Simulation summary

Compound, Symmetry, System, Method, Remark, Result
In3Zr5, "Cmmm, orthorhombic", -, PBEsol, -, cell volume per atom 21.5 A^3/atom
Ag2CuSbO4, P1, -, RPA@r2SCAN, doubtful: it includes the strain energy of another functional's geometry, E_f -0.66 eV atom⁻¹
Ru2VZr, "P4/mmm, tetragonal", with the lattice vectors of ZrTaRu2, r2SCAN, -, average DOS within approximately ±0.2 eV of the Fermi level 0.748 states/eV per atom; mean Fermi velocity ⟨v_F⟩ 2.665 10⁵ m/s; electron spin polarization in an energy window around E_F 62.23 %; largest on-site spin moment 0.797 μ_B
VZrO4, "Pc, monoclinic", -, PBEsol, -, cell volume per atom 10.5 A^3/atom
VS2, P63mc, -, PBEsol+SOC, -, net magnetic moment μ 0.17 μB per atom
InAl3SbAs3, P3m1, +1.5% biaxial strain in the (10-10) plane, r2SCAN+SOC, -, cell volume per atom 26.3 A^3/atom
Rb3SeO4F, "P-43m, cubic", -, MS2, doubtful: it includes the strain energy of another functional's geometry, E_f -1.70 eV atom⁻¹
Al2MgGe2, "P-3m1, trigonal", -, r2SCAN+rVV10, -, average DOS within approximately ±0.2 eV of the Fermi level 0.096 states/eV per atom
Zr2MoAu, Fm-3m, -, PBEsol, -, bulk modulus 163 GPa
ZnCuAuPt, "Pmmm, orthorhombic", -, r2SCAN, -, average DOS within approximately ±0.2 eV of the Fermi level 0.184 states/eV per atom; mean Fermi velocity ⟨v_F⟩ 7.981 10⁵ m/s; direction-averaged ω_p 6.069 eV; ρ_0λ averaged over transport directions 14.62 10⁻¹⁶ Ω m²
AuCrSe4, "P2/m, monoclinic", -, LDA, -, average DOS within approximately ±0.4 eV of the Fermi level 0.270 states/eV per atom; largest on-site spin moment 2.624 μ_B
Ga2AgNb, "P4/mmm, tetragonal", -, PBEsol, -, average DOS within approximately ±0.2 eV of the Fermi level 0.301 states/eV per atom; direction-averaged ω_p 4.981 eV; free-carrier plasma energy in the ab plane 4.835 eV; Drude plasma energy ħω_p along the c axis 5.261 eV; ρ_0λ averaged over transport directions 16.62 10⁻¹⁶ Ω m²; product of resistivity and electron mean free path in the ab plane 17.69 10⁻¹⁶ Ω m²
InIr2Sc, "Fm-3m, cubic", -, r2SCAN, -, average DOS within approximately ±0.2 eV of the Fermi level 0.172 states/eV per atom; mean Fermi velocity ⟨v_F⟩ 4.447 10⁵ m/s; direction-averaged ω_p 2.704 eV; ρ_0λ averaged over transport directions 48.12 10⁻¹⁶ Ω m²
Cs2TaNbO6, Imm2, -, MS0, -, m_e* 1.03 m_e
ordered Ta0.75Nb0.25CoSi, "P-43m, cubic", -, r2SCAN, -, "average electronic part of the relative permittivity 18.51; n_avg (long-wavelength limit, mean over directions) 4.303; birefringence (n_e − n_o) 0.000"
ordered Ba0.5Ca0.5Cu2Si2N, "Cmmm, orthorhombic", -, HSE06, doubtful: the cell and its end members may not have kept one structure, mixing enthalpy with respect to I4/mmm CaCu2Si2N and I4/mmm BaCu2Si2N 18.58 meV per atom